[scalar-relativistic MP2] isolated neutral N–Cl diatomic system, lowest state found, classical two-body scattering using the repulsive portion of V(R), COM collision energy (remark: not checked against measurements): momentum transfer cross-section σ_mt at a collision energy of 100 eV = 2.01 Å², momentum transfer cross-section σ_mt at a collision energy of 300 eV = 1.14 Å², momentum transfer cross-section σ_mt at a collision energy of 1000 eV = 0.464 Å², momentum transfer cross-section σ_mt at a collision energy of 3000 eV = 0.182 Å²
[scalar-relativistic r2SCAN] isolated neutral P–Pt diatomic system, lowest state found, classical two-body scattering using the repulsive portion of V(R), COM collision energy (remark: not checked against measurements): momentum transfer cross-section σ_mt at a collision energy of 100 eV = 3.93 Å², momentum transfer cross-section σ_mt at a collision energy of 300 eV = 2.52 Å², momentum transfer cross-section σ_mt at a collision energy of 1000 eV = 1.35 Å², momentum transfer cross-section σ_mt at a collision energy of 3000 eV = 0.689 Å²
[scalar-relativistic LDA] an isolated pair of neutral He and Ti atoms, lowest electronic state found, classical scattering by the repulsive part of the potential, by centre-of-mass energy (remark: not checked against measurements): momentum transfer cross-section σ_mt at a collision energy of 100 eV = 1.22 Å², momentum transfer cross-section σ_mt at a collision energy of 300 eV = 0.572 Å², momentum transfer cross-section σ_mt at a collision energy of 1000 eV = 0.214 Å², momentum transfer cross-section σ_mt at a collision energy of 3000 eV = 0.0673 Å²
[scalar-relativistic LDA] isolated neutral Ca–Br diatomic system, lowest state found, classical two-body scattering using the repulsive portion of V(R), COM collision energy (remark: not checked against measurements): momentum transfer cross-section σ_mt at a collision energy of 100 eV = 4.15 Å², momentum transfer cross-section σ_mt at a collision energy of 300 eV = 2.43 Å², momentum transfer cross-section σ_mt at a collision energy of 1000 eV = 1.18 Å², momentum transfer cross-section σ_mt at a collision energy of 3000 eV = 0.576 Å²
[scalar-relativistic MP2] an isolated pair of neutral Sr and Tl atoms, lowest electronic state found, classical scattering by the repulsive part of the potential, by centre-of-mass energy (remark: not checked against measurements): momentum transfer cross-section σ_mt at a collision energy of 100 eV = 5.65 Å², momentum transfer cross-section σ_mt at a collision energy of 300 eV = 3.54 Å², momentum transfer cross-section σ_mt at a collision energy of 1000 eV = 2.02 Å², momentum transfer cross-section σ_mt at a collision energy of 3000 eV = 1.11 Å²
[scalar-relativistic LDA] isolated neutral O–Rh diatomic system, lowest state found, classical two-body scattering using the repulsive portion of V(R), COM collision energy (remark: not checked against measurements): momentum transfer cross-section σ_mt at a collision energy of 100 eV = 2.47 Å², momentum transfer cross-section σ_mt at a collision energy of 300 eV = 1.55 Å², momentum transfer cross-section σ_mt at a collision energy of 1000 eV = 0.813 Å², momentum transfer cross-section σ_mt at a collision energy of 3000 eV = 0.372 Å²
[scalar-relativistic r2SCAN] isolated neutral O–Os diatomic system, lowest state found, classical two-body scattering using the repulsive portion of V(R), COM collision energy (remark: not checked against measurements): momentum transfer cross-section σ_mt at a collision energy of 100 eV = 2.70 Å², momentum transfer cross-section σ_mt at a collision energy of 300 eV = 1.73 Å², momentum transfer cross-section σ_mt at a collision energy of 1000 eV = 0.932 Å², momentum transfer cross-section σ_mt at a collision energy of 3000 eV = 0.455 Å²
[scalar-relativistic MP2] isolated neutral Co–Ta diatomic system, lowest state found, classical two-body scattering using the repulsive portion of V(R), COM collision energy (remark: not checked against measurements; less sure, as one determinant describes the pair poorly; far from CCSD(T), as second order isn't enough): momentum transfer cross-section σ_mt at a collision energy of 100 eV = 3.79 Å², momentum transfer cross-section σ_mt at a collision energy of 300 eV = 2.57 Å²
[scalar-relativistic MP2] an isolated pair of neutral Y and Cd atoms, lowest electronic state found, classical scattering by the repulsive part of the potential, by centre-of-mass energy (remark: not checked against measurements; less sure, as one determinant describes the pair poorly): momentum transfer cross-section σ_mt at a collision energy of 100 eV = 5.05 Å², momentum transfer cross-section σ_mt at a collision energy of 300 eV = 3.17 Å², momentum transfer cross-section σ_mt at a collision energy of 1000 eV = 1.80 Å², momentum transfer cross-section σ_mt at a collision energy of 3000 eV = 0.956 Å²
[scalar-relativistic MP2] isolated neutral Ga–Mo diatomic system, lowest state found, classical two-body scattering using the repulsive portion of V(R), COM collision energy (remark: not checked against measurements): momentum transfer cross-section σ_mt at a collision energy of 100 eV = 4.23 Å², momentum transfer cross-section σ_mt at a collision energy of 300 eV = 2.63 Å², momentum transfer cross-section σ_mt at a collision energy of 1000 eV = 1.43 Å²
[scalar-relativistic ωB97M-V] isolated neutral Cl–Ba diatomic system, lowest state found, classical two-body scattering using the repulsive portion of V(R), COM collision energy (remark: not checked against measurements): momentum transfer cross-section σ_mt at a collision energy of 100 eV = 4.94 Å², momentum transfer cross-section σ_mt at a collision energy of 300 eV = 2.91 Å², momentum transfer cross-section σ_mt at a collision energy of 1000 eV = 1.41 Å², momentum transfer cross-section σ_mt at a collision energy of 3000 eV = 0.681 Å²
[scalar-relativistic ωB97M-V] isolated neutral Li–Ag diatomic system, lowest state found, classical two-body scattering using the repulsive portion of V(R), COM collision energy (remark: not checked against measurements): momentum transfer cross-section σ_mt at a collision energy of 100 eV = 2.02 Å², momentum transfer cross-section σ_mt at a collision energy of 300 eV = 1.05 Å², momentum transfer cross-section σ_mt at a collision energy of 1000 eV = 0.456 Å², momentum transfer cross-section σ_mt at a collision energy of 3000 eV = 0.182 Å²